Simulation summary

## Cs2AuCuSe2 in C2/m, No. 12
DFT-LDA results
remark: doubtful
hole effective mass (harmonic mean over directions): 0.346 m0

## ordered Ga0.25Al0.75Sb0.75As0.25 in Pm, No. 6
r²SCAN results
hole effective mass (harmonic mean over directions): 0.170 m0
Voigt–Reuss–Hill shear modulus: 35.07 GPa
Hill-averaged Young's modulus: 87.75 GPa
VRH Poisson's ratio: 0.251
theoretical Vickers hardness (Hv, empirical model): 5.295 GPa

## Ga2Al2BP5 in R3m, No. 160
mBEEF results
hole effective mass (harmonic mean over directions): 0.303 m0

## InGa3Bi4S4 in P1
BEEF-vdW results
hole effective mass (harmonic mean over directions): 0.238 m0
mixing energy relative to InBiS and GaBiS in the C2/m structure: 1.085 meV atom⁻¹

## ordered CsAgCdTe1.5Se0.5 in C2, No. 5
optB88-vdW results
remark: doubtful
hole effective mass (harmonic mean over directions): 0.401 m0

## AuVO3 in R-3, No. 148
GGA-PBEsol results
hole effective mass (harmonic mean over directions): 1.588 m0
max. Γ phonon freq. (computed cell): 751.2 1/cm

## TiGeO4 in I-4m2, No. 119, +2.4% biaxial strain in the (001) plane
rev-vdW-DF2 results
remark: doubtful
hole effective mass (harmonic mean over directions): 1.845 m0

## LaGeTaO6 in P-31c, No. 163
r²SCAN+D3(BJ)-ATM results
remark: doubtful
hole effective mass (harmonic mean over directions): 4.303 m0

## Sb2OSTe in C2/m, No. 12
rVV10 results
hole effective mass (harmonic mean over directions): 0.319 m0
Voigt–Reuss–Hill shear modulus: 14.16 GPa
Hill-averaged Young's modulus: 36.27 GPa
max. Γ phonon freq. (computed cell): 527.5 1/cm
VRH Poisson's ratio: 0.281

## Na2ScSbTe4 in P2/m, No. 10
revTPSS results
hole effective mass (harmonic mean over directions): 0.274 m0

## K2Ag2TiS4 in C222, No. 21
DFT-LDA results
hole effective mass (harmonic mean over directions): 0.745 m0

## SrIn2P2 in R-3m
GGA-PBEsol results
remark: doubtful: the gap is so narrow that the bands may be inverted
hole effective mass (harmonic mean over directions): 0.068 m0

## ordered Cs0.5Rb0.5Cl in P4/mmm, No. 123
SCAN+rVV10 results
remark: doubtful
hole effective mass (harmonic mean over directions): 1.446 m0

## RbCu3SSe in P3m1, No. 156
MS0 results
hole effective mass (harmonic mean over directions): 0.606 m0

## SrH4O2BrCl in Cm, No. 8
r²SCAN results
remark: doubtful
hole effective mass (harmonic mean over directions): 1.955 m0

## Sr2SbBr in R-3m, No. 166
mBEEF results
hole effective mass (harmonic mean over directions): 0.659 m0